formula  symmetry  functional  remark  result
Y2(SO4)3  R-3c, No. 167  r2SCAN  -  field gradient Vzz (Y) 1.21 ×10²¹ V/m²; field gradient's asymmetry (Y) 0.00; field gradient Vzz (S) 0.59 ×10²¹ V/m²; field gradient's asymmetry (S) 0.14; quadrupole coupling size (S) 0.989 MHz; highest NQR line (S) 0.496 MHz
sodium iron vanadium sulfide NaFeVS3  P21/m, No. 11  r2SCAN  -  distance to the next valence band of its spin 0.10 eV
K4Ho3BiTe8  R-3m  HSE06  4f levels left out  calculated band gap 2.34 eV
cadmium vanadium oxide Cd2V2O7  P-1, No. 2  r2SCAN  -  energy of formation -2.17 eV/atom
C26H16CuN4O4  P-1, No. 2  r²SCAN+rVV10  -  net moment 0.02 μB/atom
PdN2Se  Cmcm, No. 63  r²SCAN+rVV10  -  nearest neighbours (N–N) 1.09 Å; nearest neighbours (Pd–Se) 2.49 Å
Zn-Ga-Al compound ZnGa5Al4  I4, No. 79  r2SCAN  -  resistivity times mean free path along worst axis 10.7 ×10⁻¹⁶ Ω m²
Sr-Au-In compound Sr2AuIn2  C2/m, No. 12  r2SCAN  -  mean Bader charge (Sr) 1.34 e; mean Bader charge (Au) -1.37 e; mean Bader charge (In) -0.66 e
scandium hafnium copper germanide ScHf2Cu4Ge4  Immm, No. 71  r2SCAN  -  interband ε2 (0.5 eV) 45; interband ε2 (0.75 eV) 27; interband ε2 (1 eV) 19; interband ε2 (1.25 eV) 17; interband ε2 (1.5 eV) 20; interband ε2 (2 eV) 20
yttrium nickel selenide Y7NiSe5  Cmcm, No. 63  r2SCAN  -  nearest neighbours (Y–Se) 2.80 Å; nearest neighbours (Y–Ni) 2.81 Å
silver zinc indium sulfide AgZn3InS5  P1, No. 1  r2SCAN  -  mean Bader basin volume (Ag) 21.9 Å³; mean Bader basin volume (Zn) 13.3 Å³; mean Bader basin volume (In) 18.5 Å³; mean Bader basin volume (S) 26.8 Å³
Mg-Rh-Pt compound Mg2RhPt5  Pbam, No. 55  r2SCAN  -  states at the Fermi level per eV per atom of its element (Rh 4d) 1.36; states at the Fermi level per eV per atom of its element (Pt 5d) 0.73
lithium holmium erbium sulfide Li4HoEr3S8  R-3m, No. 166  HSE06  4f levels left out  calculated band gap 2.91 eV
Mn7GeN2  P4/mmm, No. 123  r2SCAN  -  permittivity at 633 nm (ε1) 2.0; permittivity at 633 nm (ε2) 17
Rb3Gd(PO4)2  P-3m1, No. 164  r2SCAN  -  mean Bader charge (Rb) 0.88 e; mean Bader charge (Gd) 2.27 e; mean Bader charge (P) 3.86 e; mean Bader charge (O) -1.58 e
strontium ytterbium americium oxide Sr2YbAmO6  P21/c, No. 14  r2SCAN  -  mean Bader basin volume (Sr) 16.8 Å³; mean Bader basin volume (Yb) 12.0 Å³; mean Bader basin volume (Am) 14.3 Å³; mean Bader basin volume (O) 14.7 Å³
K2W2O7  P21/c  r2SCAN  -  distance to the next valence band 0.00 eV
C12H16N6O20Zn  P-1, No. 2  r²SCAN+SOC  -  valence spin splitting 0.00 meV; valence spin splitting coefficient α 0.00 eV Å; conduction spin splitting 0.00 meV; conduction spin splitting coefficient α 0.00 eV Å
C18H38Cl4CrO4Zn2  P-1, No. 2  r²SCAN+rVV10  -  site moments (Cr) 3.13 μB
Sc-Co-Cu compound Sc4Co3Cu  P4/mmm, No. 123  r2SCAN  metallic, and in good metals electrons carry most of the heat  bulk over shear modulus 1.77; longitudinal sound speed 5.62 km/s; transverse sound speed 3.19 km/s; mean sound speed 3.55 km/s; Debye temperature 420 K; minimum lattice thermal conductivity 1.1 W/(m K)
BaCaLa2Te4  P2/m  r²SCAN+rVV10  -  volume 35.4 Å³/atom
C10H6CuN6O8  P-1, No. 2  HSE06  -  calculated least direct gap 3.71 eV
Ti-Cr-Tc compound Ti4CrTc5  P4/mmm, No. 123  r2SCAN  -  mean Bader basin volume (Ti) 9.4 Å³; mean Bader basin volume (Cr) 10.6 Å³; mean Bader basin volume (Tc) 19.1 Å³
Ba4MnSb3O12  Im-3m, No. 229  r²SCAN+U  -  bulk modulus 138 GPa
Sr-Zn-Al compound Sr2Zn3Al  Fmmm, No. 69  r2SCAN  -  unscreened plasma energy of free electrons 4.64 eV; least unscreened plasma energy over polarisations 3.33 eV; lowest plasmon 2.85 eV; width of clear window above plasmon 0.00 eV; plasmonic quality −ε1/ε2 at 633 nm 2.3; sunlight absorbed by an opaque piece 29 %
Ta-V-Ru compound Ta2VRu  P4/mmm, No. 123  r2SCAN  -  interband ε2 (0.5 eV) 82; interband ε2 (0.75 eV) 53; interband ε2 (1 eV) 36; interband ε2 (1.25 eV) 32; interband ε2 (1.5 eV) 33; interband ε2 (2 eV) 34
La-Ag-Ga compound La6Ag5Ga  Immm, No. 71  r2SCAN  -  mean Bader charge (La) 1.31 e; mean Bader charge (Ag) -1.28 e; mean Bader charge (Ga) -1.44 e
Cr-Mn-Al compound Cr4Mn5Al  P4/mmm, No. 123  r2SCAN  -  magnetisation 0.54 T; spin polarisation at Fermi level -13 %
TaAu4  I4/mmm  r2SCAN  -  wavelength (dip in reflectance) 450 nm; reflectance (dip in reflectance) 41 %
C36H42Cr  C2  r²SCAN+rVV10  -  distance to the next valence band of its spin 0.83 eV; distance to the valence top of the other spin 0.19 eV
Fe-Ni-Zn compound Fe3Ni4Zn  Pmmm, No. 47  r2SCAN  -  field gradient Vzz (Zn) -0.27 ×10²¹ V/m²; field gradient's asymmetry (Zn) 0.89; quadrupole coupling size (Zn) 0.800 MHz; highest NQR line (Zn) 0.215 MHz
C7H12AgN5S3  P-1  r²SCAN+rVV10  -  distance to the next valence band 0.08 eV